r²SCAN predicts that Ag7Au2Cu (No. 6) has an average distance d_avg from Ag to the 12 nearest atoms of 2.884 Å and an average distance d_avg from Au to the 12 nearest atoms of 2.885 Å.

r²SCAN gives PtCd2Ag2 (No. 8) an average distance d_avg from Ag to the 12 nearest atoms of 2.929 Å and an average distance d_avg from Cd to the 12 nearest atoms of 2.931 Å.

r²SCAN gives RhAg5Au3 (Imm2) an average distance d_avg from Ag to the 12 nearest atoms of 2.886 Å.